Calculated properties

Ti3Mn4Ga in P4/mmm | r2SCAN | resistivity times mean free path along worst axis: 191 ×10⁻¹⁶ Ω m²
CoTa4P in I422, No. 97 | r2SCAN | resistivity times mean free path along worst axis: 52.2 ×10⁻¹⁶ Ω m²
SnRu2Y2 in Immm, No. 71 | r2SCAN | resistivity times mean free path along worst axis: 18.7 ×10⁻¹⁶ Ω m²
Zn4Pd4Sr3 in Immm, No. 71 | r2SCAN | resistivity times mean free path along worst axis: 25.4 ×10⁻¹⁶ Ω m²
ordered ScMg0.8Zn0.2 in P4/mmm, No. 123 | r2SCAN | resistivity times mean free path along worst axis: 21.5 ×10⁻¹⁶ Ω m² | spin polarisation of current: -8 %
Mn3Rh3Pt2 in Cmmm | r2SCAN | resistivity times mean free path along worst axis: 16.7 ×10⁻¹⁶ Ω m²
PtBiTeO6 in P-31c, No. 163 | r2SCAN | resistivity times mean free path along worst axis: 37.3 ×10⁻¹⁶ Ω m²
Al4GaPd2 in R-3m, No. 166 | r2SCAN | resistivity times mean free path along worst axis: 16.4 ×10⁻¹⁶ Ω m²
SrLaSeS in R3m | r²SCAN+rVV10 | resistivity times mean free path along worst axis: 24.7 ×10⁻¹⁶ Ω m²
PrCo12B6 in R-3m | r2SCAN | resistivity times mean free path along worst axis: 18.2 ×10⁻¹⁶ Ω m² | spin polarisation of current: 55 %
Pd3Ge in Cmcm, No. 63 | r2SCAN | resistivity times mean free path along worst axis: 14.3 ×10⁻¹⁶ Ω m²
CrAg3S4 in Pmn21, No. 31 | r2SCAN | resistivity times mean free path along worst axis: 81.8 ×10⁻¹⁶ Ω m² | spin polarisation of current: 100 %
Ni4Zr in C2/m, No. 12 | r2SCAN | resistivity times mean free path along worst axis: 15.9 ×10⁻¹⁶ Ω m² | spin polarisation of current: 9 %
TiTaC in P3m1 | r2SCAN | resistivity times mean free path along worst axis: 12.4 ×10⁻¹⁶ Ω m² | spin polarisation of current: -5 %
AuCuPt2 in C2/m, No. 12 | r2SCAN | resistivity times mean free path along worst axis: 12.9 ×10⁻¹⁶ Ω m²
Y8As3PTe4 in R-3m, No. 166 | r²SCAN+rVV10 | resistivity times mean free path along worst axis: 38.5 ×10⁻¹⁶ Ω m²
Ga4Pt2SrBa in Amm2, No. 38 | r2SCAN | resistivity times mean free path along worst axis: 23.2 ×10⁻¹⁶ Ω m²
ZnCa2Ge in P21/m, No. 11 | r2SCAN | resistivity times mean free path along worst axis: 849 ×10⁻¹⁶ Ω m²
Y2Sc3Ga4 in P21/c | r2SCAN | resistivity times mean free path along worst axis: 55.4 ×10⁻¹⁶ Ω m²
Y3Bi2Sb in P-3m1 | r²SCAN+rVV10 | resistivity times mean free path along worst axis: 73.6 ×10⁻¹⁶ Ω m²
Ga2Mg in P6/mmm, No. 191 | r2SCAN | resistivity times mean free path along worst axis: 8.16 ×10⁻¹⁶ Ω m²
AlCo4Sc5 in P4/mmm, No. 123 | r2SCAN | resistivity times mean free path along worst axis: 316 ×10⁻¹⁶ Ω m²
Sc3Ni2IrAl3 in P-62m | r2SCAN | resistivity times mean free path along worst axis: 26.9 ×10⁻¹⁶ Ω m²
Ag2AsS3 in Imm2, No. 44 | r2SCAN | resistivity times mean free path along worst axis: 600 ×10⁻¹⁶ Ω m²
Mg2Pd8Sb in C2/m | r2SCAN | resistivity times mean free path along worst axis: 19.2 ×10⁻¹⁶ Ω m²
InPt2Sb in P-6m2, No. 187 | r2SCAN | resistivity times mean free path along worst axis: 23.4 ×10⁻¹⁶ Ω m²
Zr2YAs3 in Immm, No. 71 | r2SCAN | resistivity times mean free path along worst axis: 18.9 ×10⁻¹⁶ Ω m²
Pt3PdV12 in Pmmm, No. 47 | r2SCAN | resistivity times mean free path along worst axis: 20.1 ×10⁻¹⁶ Ω m²
PtPdSrP in Imm2, No. 44 | r2SCAN | resistivity times mean free path along worst axis: 48.2 ×10⁻¹⁶ Ω m²
BiSnPt2Sr in P21/m, No. 11 | r²SCAN+rVV10 | resistivity times mean free path along worst axis: 44.8 ×10⁻¹⁶ Ω m²
AlAu4Ti3 in I4/mmm, No. 139 | r2SCAN | resistivity times mean free path along worst axis: 76.3 ×10⁻¹⁶ Ω m² | spin polarisation of current: -23 %
Al6Fe6Hf in Immm, No. 71 | r2SCAN | resistivity times mean free path along worst axis: 31.5 ×10⁻¹⁶ Ω m² | spin polarisation of current: 6 %